DFT results

1. beta-SiC, B_Si-B_Si associate, lowest-energy configuration for each charge state: DFT-HSE06 (remark: the pair may not be bound; not checked against measurements) transition level above the valence band top at a hydrostatic volume change of -1.5% (-1/-2) 1.151 eV, transition level above the valence band top at a hydrostatic volume change of +1.5% (-1/-2) 1.228 eV, transition level above the valence band top at +2% biaxial strain in the (001) plane in the most favourable orientation (-1/-2) 1.152 eV, transition level above the valence band top at -1% strain under uniaxial stress along [110] in the most favourable orientation (-1/-2) 1.130 eV, transition level above the valence band top at +1% strain under uniaxial stress along [110] in the most favourable orientation (-1/-2) 1.206 eV
2. wurtzite AlN [P63mc], Re on Al's site, in its lowest form at each charge: DFT-HSE06 (remark: not checked against measurements) transition level above the valence band top at a hydrostatic volume change of -1.5% (+2/+1) 2.296 eV, transition level above the valence band top at a hydrostatic volume change of +1.5% (+2/+1) 2.332 eV, transition level above the valence band top at -2% biaxial strain in the (001) plane (+2/+1) 2.516 eV, transition level above the valence band top at +2% biaxial strain in the (001) plane (+2/+1) 2.145 eV, transition level above the valence band top at -1% strain under uniaxial stress along [100] in the most favourable orientation (+2/+1) 2.339 eV, transition level above the valence band top at +1% strain under uniaxial stress along [100] in the most favourable orientation (+2/+1) 2.268 eV
3. monoclinic HfO2 [P21/c], Tc on Hf's site, in its lowest form at each charge: DFT-HSE06 (remark: the supercell may bias an open shell's anisotropy; not checked against measurements) transition level above the valence band top at a hydrostatic volume change of -1.5% (0/-1) 3.943 eV, transition level above the valence band top at a hydrostatic volume change of +1.5% (0/-1) 3.849 eV, transition level above the valence band top at -2% biaxial strain in the (001) plane (0/-1) 4.068 eV, transition level above the valence band top at +2% biaxial strain in the (001) plane (0/-1) 3.751 eV, transition level above the valence band top at -1% strain under uniaxial stress along [100] (0/-1) 3.942 eV, transition level above the valence band top at +1% strain under uniaxial stress along [100] (0/-1) 3.832 eV
4. Si, point defect Si_i, lowest-energy configuration for each charge state: DFT-HSE06 transition level above the valence band top at a hydrostatic volume change of -1.5% (0/-1) 1.057 eV, transition level above the valence band top at a hydrostatic volume change of +1.5% (0/-1) 1.088 eV, transition level above the valence band top at -1% strain under uniaxial stress along [110] in the most favourable orientation (0/-1) 0.967 eV
5. α-quartz SiO2 [No. 154], point defect Cd_Si, lowest-energy configuration for each charge state: DFT-HSE06 (remark: the supercell may bias an open shell's anisotropy; not checked against measurements) transition level above the valence band top at a hydrostatic volume change of -1.5% (-1/-2) 3.132 eV, transition level above the valence band top at a hydrostatic volume change of +1.5% (-1/-2) 3.149 eV, transition level above the valence band top at -2% biaxial strain in the (001) plane (-1/-2) 3.114 eV, transition level above the valence band top at -1% strain under uniaxial stress along [100] in the most favourable orientation (-1/-2) 3.143 eV, transition level above the valence band top at +1% strain under uniaxial stress along [100] in the most favourable orientation (-1/-2) 3.136 eV